Task: estimate the r²SCANh result for Hg16Cd16O31Se (Cm).
Answer: heat of formation -0.8 eV/atom

Task: estimate the r²SCAN+rVV10 result for Al<sub>8</sub>As<sub>7</sub>N (F-43m, No. 216).
Answer: degree of elongation of the equilibrium particle shape 1, Wulff shape flatness 1, surface area fraction of the dominant form on the equilibrium crystal shape 99 %, mean surface energy of the equilibrium morphology 0.823 J/m2, ΔE<sub>f</sub> (5 nm particle) -0.438 eV/atom and particle sphericity from the Wulff construction 0.91